- Si, B–Pt defect pair (B_Si–Pt_Si), N↑ − N↓ equivalent to 1 μB at q = 0 and 0 μB at q = -1: HISS (remark: such values missed their lab check) structural relaxation energy of the q = 0 state from the atomic positions of the q = -1 state 0.11 eV, Huang–Rhys factor for lattice relaxation after the charge-state change -1 → 0, evaluated in charge state 0 4.2, effective phonon energy ħΩ in charge state 0, along the 0/-1 configuration coordinate 25 meV, structural relaxation energy of the q = -1 state from the atomic positions of the q = 0 state 0.11 eV, Huang–Rhys factor for lattice relaxation after the charge-state change 0 → -1, evaluated in charge state -1 4.2, effective phonon energy ħΩ in charge state -1, along the 0/-1 configuration coordinate 26 meV
- m-ZrO2, La incorporated on the Zr sublattice (La_Zr), N↑ − N↓ equivalent to 2 μB at q = +1 and 1 μB at q = 0: hybrid DFT (HSE06) (remark: the same atoms are lower as another defect; from an extrapolated curve; such values missed their lab check) structural relaxation energy of the q = +1 state from the atomic positions of the q = 0 state 1.15 eV, Huang–Rhys factor for lattice relaxation after the charge-state change 0 → +1, evaluated in charge state +1 28
- β-Si3N4, Ti–H defect pair (Ti_Si–H_i), total magnetization (μB): 1 for q = 0, 0 for q = -1, metastable minimum for q = 0: DFT (r2SCAN) (remark: a lower electronic state was found; from an extrapolated curve; such values missed their lab check) structural relaxation energy of the q = 0 state from the atomic positions of the q = -1 state 1.43 eV
- AlN, Ga–vacancy defect pair (Ga_Al–v_N), N↑ − N↓ equivalent to 1 μB at q = +2 and 0 μB at q = +1: HISS (remark: such values missed their lab check) structural relaxation energy of the q = +2 state from the atomic positions of the q = +1 state 1.18 eV, Huang–Rhys factor for lattice relaxation after the charge-state change +1 → +2, evaluated in charge state +2 37, effective phonon energy ħΩ in charge state +2, along the +2/+1 configuration coordinate 28 meV, structural relaxation energy of the q = +1 state from the atomic positions of the q = +2 state 1.29 eV, Huang–Rhys factor for lattice relaxation after the charge-state change +2 → +1, evaluated in charge state +1 34, effective phonon energy ħΩ in charge state +1, along the +2/+1 configuration coordinate 34 meV